First-principles data

crystal  system  functional  remark  result
gas-phase abstraction TS for Al(C₂H₅)₃ + O → Al(C₂H₄)(C₂H₅)₂ + OH  triplet path  ωB97X-D3(BJ)  -  interatomic distance R(C-H) of the cleaving bond 1.31 Å; bond order (Mayer) of the C–H bond undergoing cleavage 0.55; r(O–H) for the bond being formed 1.20 Å; Mayer bond order of the incipient O···H bond 0.44
elementary step BHF₂* + * → BF₂* + H* on Ir(100)  -  r²SCAN+rVV10//rev-vdW-DF2  the same calculation in rev-vdW-DF2 missed its lab check; no saddle, as the path falls straight to the products; a reactant or product has no intact minimum  energy of the highest point on the proposed path relative to the gas-phase reactant -0.12 eV
an O vacancy near the interface of amorphous ZrO2 on amorphous Al2O3  0.9 Å into the amorphous Al2O3 from interface 1  TASK  one site in one model; includes a wider rearrangement of the stack; a lower structure may be missing; the same calculation in HSE06 missed its lab check  thermodynamic charge-state transition energy (+2/0) measured from the valence band top of amorphous ZrO₂ 3.56 eV
orthorhombic Hf₀.₅Zr₀.₅O₂ slab between the (111) surfaces of two TiN electrodes  Ti atom (bonded to 2 O at 1.97 to 2.21 Å, 3 N at 1.99 to 2.10 Å and 1 F at 2.22 Å; bonded to the added F; in the electrode's outer plane that the polarization points towards) at interstitial F (1.1 Å outside the electrode's outer plane that the polarization points towards) in a stack  r²SCAN ΔSCF  atoms' shifts narrowly missed their lab check; one small model of the interface; the stack's own moments are left out  Ti 2p3/2 BE (vs. EF, calibrated to one measured line) 454.88 eV; Ti 2p binding energy shift with respect to the average peak position within the electrode without the defect -0.23 eV
gas-phase reaction Nb(CH₃O)₃F₂ + CH₃OH → Nb(CH₃O)₄F + HF  -  ωB97M-V//ωB97X-D3(BJ)  this method missed its lab check on transition metals' reaction enthalpies  enthalpy change from reactants to products at 298 K 30.0 kJ/mol; Gibbs free energy change for the reaction at 100 °C and 1 bar 36.5 kJ/mol; Gibbs free energy change for the reaction at 200 °C and 1 bar 38.8 kJ/mol; Gibbs free energy change for the reaction at 300 °C and 1 bar 41.0 kJ/mol; Gibbs free energy change for the reaction at 400 °C and 1 bar 43.1 kJ/mol
h-BN  B_N-O_N, at the measured lattice, charge 0, spin 1/2, about C1 symmetry, nucleus: O with 3 B at 1.44 to 1.53 Å, part of the defect, 2.62 Å from the atom with the most spin  HSE06  -  ¹⁷O principal hyperfine coupling constant (smallest in magnitude) 1.44 MHz; ¹⁷O A-tensor eigenvalue of intermediate magnitude -2.15 MHz; ¹⁷O principal hyperfine coupling constant (largest in magnitude) 2.36 MHz; core contribution to the ¹⁷O Fermi contact term 0.90 MHz
elementary step Rh(CH₂CHCH₂)(CO)₂* → Rh(CH₂CHCH₂)(CO)* + CO* on RhAl(110) (Al/Rh termination) precovered with 7.9 H per nm²  1.01 nm² cell  harmonic transition-state theory on rev-vdW-DF2  this method missed its lab check on clean surfaces' barriers; may be too fast, as any rise to the separated fragments isn't counted  log10 k_fwd (s⁻¹) at 200 °C 8.3; log10 k_fwd (s⁻¹) at 300 °C 9.2; log10 k_fwd (s⁻¹) at 400 °C 9.7; log10 of the unblocked reaction probability per gas-surface encounter at 300 °C (no blocking by the layer) 0.0
cubic perovskite SrTiO₃  Li_Ti center  r²SCAN  -  unpaired electron count at charge +1 0.0; unpaired electron count at charge 0 1; unpaired electron count at charge -1 0.0; unpaired electron count at charge -3 0.0